a-InGaZnO (In:Ga:Zn = 2:1:2), O atom (bonded to 2 In, 1 Ga and 1 Zn; 2.84 Å from the defect) at an O vacancy holding two H (charge 0; as two H on metals; the missing O was bonded to 3 In and 1 Zn; nearest metals In at 2.0 Å, Zn at 2.1 Å, In at 2.2 Å, In at 2.3 Å and Zn at 3.6 Å)
functional: r²SCAN
remark: such values missed their lab check; a learned potential made the glass
nuclear quadrupole coupling constant C_Q of ¹⁷O: -3.63 MHz
quadrupolar asymmetry parameter η_Q: 0.78